formula & symmetry & case & functional & result & experimental value \\
\hline
cubic Ge1 Se16 Zn15 & I-43m, cubic & Hᵢ defect & the study of a defect (r²SCAN, against HSE06's band edges, with one trapped carrier's self-interaction removed) & formation energy of the defect with the Fermi level at mid-gap, under growth conditions that favour it 1.17 eV & - \\
tetragonal As3 In1 La3 & P4/nmm, tetragonal & (001) facet, slab: large & BEEF-vdW, on RPBE's structures & H adsorption energy (BEEF-vdW) 0.07 eV; adsorption energy ΔE_ads of CO calculated with the BEEF-vdW functional -0.41 eV; ΔE_H* − ΔE_CO* (BEEF-vdW) 0.48 eV & - \\
UO2(SO4) & C2/c & - & r²SCAN+rVV10 & density ρ 5.00 g cm⁻³; E_coh 5.61 eV atom⁻¹ & UO2(SO4) (phase not stated): density = 5.24 g/cm³ \\
MgRhSb & F-43m & - & r²SCAN+rVV10 & bulk modulus 111 GPa & - \\